Calculated properties

Compound, Symmetry, System, Method, Remark, Result
Mn2Fe2Ni, "I4mm, #107", +1% uniaxial strain along [001], r2SCAN+rVV10, -, DOS near EF (about ±0.2 eV) 0.597 states/eV per atom; spin polarization around the Fermi energy -52.14 %; maximum local spin moment 3.846 μ_B
ZrV5Ga2N2, Amm2, -, rev-vdW-DF2, -, DOS near EF (about ±0.2 eV) 0.816 states/eV per atom
V2Rh, "Fd-3m, #227", -, r2SCAN, -, DOS near EF (about ±0.2 eV) 0.516 states/eV per atom
ordered TiIn0.5Al0.5, "I-4m2, #119", -, WC, -, DOS near EF (about ±0.2 eV) 0.527 states/eV per atom; average Fermi velocity 2.516 10⁵ m/s
Sr2Au, I4/mcm, -, r2SCAN, -, DOS near EF (about ±0.2 eV) 0.772 states/eV per atom; free-carrier plasma energy averaged over all directions 3.601 eV; unscreened plasma energy in the basal plane 3.486 eV; c-axis unscreened plasma energy 3.820 eV; ρ × λ (directional average) 19.52 10⁻¹⁶ Ω m²; basal-plane ρλ 20.30 10⁻¹⁶ Ω m²
Nb4Al3, "P6/mmm, #191", -, TM, -, DOS near EF (about ±0.2 eV) 0.937 states/eV per atom
Ti2WIn, "P4/mmm, #123", -, r2SCAN, -, DOS near EF (about ±0.2 eV) 0.583 states/eV per atom; average Fermi velocity 3.645 10⁵ m/s
PdCuAsO, "P4/nmm, #129", -, MS-PBEl, -, DOS near EF (about ±0.2 eV) 0.541 states/eV per atom
TiMoS3Se, "P3m1, #156", +2.25% uniaxial strain along [11-20], r2SCAN+D3(BJ), -, DOS near EF (about ±0.2 eV) 0.352 states/eV per atom; E_strain 4.712 meV per atom; axial stress under uniaxial loading (tensile positive) 3.439 GPa
SnMoS3Te, "P3m1, #156", -, r2SCAN+SOC, doubtful, DOS near EF (about ±0.2 eV) 0.323 states/eV per atom
InB2AsSb2, "P3m1, #156", -, PBEsol, -, DOS near EF (about ±0.2 eV) 0.309 states/eV per atom; c11 142.9 GPa; c12 46.81 GPa; c13 24.78 GPa; c33 82.98 GPa; c44 -3.87 GPa
ZrTiZn, "I4mm, #107", -, r2SCAN+SOC, -, DOS near EF (about ±0.2 eV) 0.935 states/eV per atom; average Fermi velocity 2.952 10⁵ m/s
Zr2Mo3Ir, "R-3m, #166", +4.5% shear strain between [11-20] and [1-100], r2SCAN+SOC, -, DOS near EF (about ±0.2 eV) 0.710 states/eV per atom
WNb2C3, "Amm2, #38", -, HSE12s, -, DOS near EF (about ±0.2 eV) 0.438 states/eV per atom
ordered YHf0.5Ti1.5Ir2, "C222, #21", -0.8% uniaxial strain along [100], r2SCAN+SOC, -, DOS near EF (about ±0.2 eV) 0.904 states/eV per atom; E_strain 0.664 meV per atom; axial stress under uniaxial loading (tensile positive) -1.101 GPa
Y2Sb, "P4/nmm, #129", -, HSE06, -, DOS near EF (about ±0.2 eV) 0.634 states/eV per atom; shear modulus (VRH average) 40.34 GPa; modulus of elasticity (Hill average) 100.2 GPa; c11 104.9 GPa; c12 44.09 GPa; c13 33.43 GPa
Y2TeS, P63/mmc, -, PBEsol, -, DOS near EF (about ±0.2 eV) 0.264 states/eV per atom; shear modulus (VRH average) 47.62 GPa; modulus of elasticity (Hill average) 120.2 GPa; c11 125.7 GPa; c12 52.99 GPa; c13 65.98 GPa
CSi3, Cm, -, HSE06, -, DOS near EF (about ±0.2 eV) 0.040 states/eV per atom
TaMoRuPt, Pmmm, -, BEEF-vdW, -, DOS near EF (about ±0.2 eV) 0.781 states/eV per atom; average Fermi velocity 5.383 10⁵ m/s
BeCu2PbSe4, "I-42m, #121", -, r2SCAN+SOC, -, DOS near EF (about ±0.2 eV) 0.351 states/eV per atom
WRuCu2, "I-4m2, #119", -, r2SCAN, -, DOS near EF (about ±0.2 eV) 0.442 states/eV per atom; average Fermi velocity 3.238 10⁵ m/s
YGaH6, R-3m, on the lattice of YRhH6, HSE06, -, DOS near EF (about ±0.2 eV) 0.039 states/eV per atom
HfSiC2, "Pmn21, #31", -, r2SCAN+SOC, -, DOS near EF (about ±0.2 eV) 0.140 states/eV per atom
Sc2AgSn, "Fm-3m, #225", -, r2SCAN-L, -, DOS near EF (about ±0.2 eV) 1.088 states/eV per atom; average Fermi velocity 1.853 10⁵ m/s
TaTiMoS6, "P3m1, #156", -, rVV10+SOC, -, DOS near EF (about ±0.2 eV) 0.437 states/eV per atom
C49-titanium disilicide, -, "+4.5% uniaxial strain along [001], other dimensions held", r2SCAN+D3(BJ)-ATM, -, DOS near EF (about ±0.2 eV) 0.263 states/eV per atom; E_strain 27.43 meV per atom; axial stress under uniaxial loading (tensile positive) 13.36 GPa
MoRuSi, "I4mm, #107", -, AM05, -, DOS near EF (about ±0.2 eV) 0.584 states/eV per atom; average Fermi velocity 3.859 10⁵ m/s; free-carrier plasma energy averaged over all directions 4.834 eV; unscreened plasma energy in the basal plane 5.273 eV; c-axis unscreened plasma energy 3.809 eV; ρ × λ (directional average) 10.02 10⁻¹⁶ Ω m²
InZn, "C2/m, #12", -, LDA, -, DOS near EF (about ±0.2 eV) 0.340 states/eV per atom; average Fermi velocity 13.69 10⁵ m/s
FrPtH2, "Cmcm, #63", -, PBEsol+SOC, "doubtful: the k-mesh, or the interpolation on it, may be too coarse", DOS near EF (about ±0.2 eV) 0.167 states/eV per atom
NbTa3CN3, "P3m1, #156", -, r2SCAN+D3(BJ)-ATM, -, DOS near EF (about ±0.2 eV) 0.333 states/eV per atom
WNi3Cu2, "P4/mmm, #123", -, AM05, -, DOS near EF (about ±0.2 eV) 0.798 states/eV per atom
V5Pb, "Cmmm, #65", -, HSE06, -, DOS near EF (about ±0.2 eV) 0.556 states/eV per atom